Within r2SCAN+rVV10, Sr2GeS4 (space group Pnma) is found to have a b-axis hole mass m_h,b of 1.2 m0, a hole effective mass along the c axis of 1.8 m0 and an a-axis hole effective mass of 10 m0.

Within r2SCAN+rVV10, CmCl5 (space group #2) is found to have a hole mass m_h at 2° off the b-axis of 2.4 m0 and a hole effective mass at 8° from the c axis of 12 m0.

Cs2SnICl3 (space group #107) was studied in r2SCAN+rVV10, where its hole effective mass in the ab plane equals 0.16 m0.

Within r2SCAN+U+rVV10, RbBiVI6 (space group #149) is found to have a hole effective mass in the ab plane of 10 m0 and a hole effective mass along the c axis of 26 m0.

Within r2SCAN+rVV10, K2CaCl6 (space group #12) is found to have a b-axis hole mass m_h,b of 5.0 m0, a hole effective mass at 11° from the normal to the ab plane of 6.6 m0 and an effective hole mass along a direction 11° from the a axis of 12 m0.

C4H5AgN4S2 (space group P-1) was studied in r2SCAN+rVV10, where its effective hole mass along a direction 14° from the a axis equals 2.7 m0, its hole mass 15° off the (010) normal equals 7.0 m0 and its hole effective mass at 8° from the c axis equals 24 m0.

Within r2SCAN+rVV10, anti-K2NiF4-type Ca4Sb2O is found to have a hole effective mass in the ab plane of 0.41 m0 and a hole effective mass along the c axis of 0.65 m0.

Within r2SCAN+rVV10, NaLiIn2I4 (space group #10) is found to have a hole effective mass m_h* normal to the (001) plane of 0.26 m0, a b-axis hole mass m_h,b of 1.1 m0 and an a-axis hole effective mass of 1.1 m0.